compound; space group; system; theory; softest optical mode frequency at q = 0 (negative if unstable) [cm⁻¹]
ZnCd2S2Te; P3m1; -; PET-OMat-S (machine-learned potential); 33.57
tetragonal CHN; -; -; r²SCAN+D3(BJ); 217.3
Li4HgP2; R-3m; -; MACE-MPA-0 (machine-learned potential); 29.30
Li4Pt5; I4/mmm; -; PET-OMat-S (machine-learned potential); 72.85
C4Cl3CoO4Ge; R3; at 2 GPa; SevenNet-l3i5+D3(BJ) (machine-learned potential); 59.95
Pb2Cd2Se3Te; P3m1; -; PET-MAD-S 1.6 (machine-learned potential); -32.16
Mn4PdFe4; I4/mmm; -; SevenNet-l3i5 (machine-learned potential); 106.9
RuCoTi2Si2; R3m; -; PET-OMat-S (machine-learned potential); -56.73
WNb2Ge2; P4/mbm; -; PET-OMat-S (machine-learned potential); 58.71
Cd5OTe4; I-4m2; -; MACE-MPA-0 (machine-learned potential); 25.30
Fe5Si; P-62m; -; PET-OMat-S (machine-learned potential); 181.4
HfPtO4; I41md; -; MACE-MPA-0 (machine-learned potential); 82.68
SrBaPBr; R3m; -; DFT (PBEsol); 67.47
B3AlNP3; Amm2; -; GFN1-xTB (tight binding); 169.8
PtTa2; I4/mmm; -; DFT (PBEsol); 101.3
Zr3TiSb4; P3m1; -; DFT (PBEsol); 86.17
RuNi3Ti3Al; R3m; -; SevenNet-0 (machine-learned potential); 83.66
GaAlN2; R-3m; -; r2SCAN meta-GGA; 191.4
AlHf4C2As; P-6m2; -; PET-OMat-S (machine-learned potential); 62.42
Pt4NiAl2Ru3; Amm2; -; MACE-MPA-0 (machine-learned potential); 65.61
Cd3Sn2Se4Te; Imm2; -; MACE-MPA-0 (machine-learned potential); -40.23
Sn2AgPd2Au; P3m1; -; DFT (PBEsol); 49.29
C6H3F5O3Se; P-1; -; MACE-MPA-0+D3(BJ) (machine-learned potential); 21.66
Pb3Pd2; P63/mmc; -; HSE06 hybrid DFT; 31.63